compound	space group	case	functional	result
BaTi6O13	P-1, No. 2	at 300 K	r2SCAN	lattice contribution to the thermal conductivity along a within one grain of size 100 nm 2.0 W/m-K; grain-interior phonon thermal conductivity parallel to b at 100 nm grain size 2.0 W/m-K; c-axis lattice thermal conductivity of a single 100 nm grain 1.8 W/m-K
LaGaOS2	Pca21	-	r2SCAN	highest phonon frequency ω_max 522 cm^-1; highest Γ-point LO phonon wavenumber 522 cm^-1; phonon band centre 233 cm^-1; Debye temperature from the first moment of the phonon density of states 448 K; maximum phonon gap width Δω_max 23 cm^-1; energy of zero-point lattice vibrations 43.4 meV per atom
Ag3TaS4	P-43m, No. 215	-	r2SCAN and r2SCAN+rVV10	frequency of the highest polar LO mode 383 cm^-1
Mg3Sn	P63/mmc	-	r2SCAN	one-dimensional r.m.s. amplitude of vibration of magnesium atoms at 298 K 0.125 Å; one-dimensional r.m.s. amplitude of vibration of tin atoms at 298 K 0.114 Å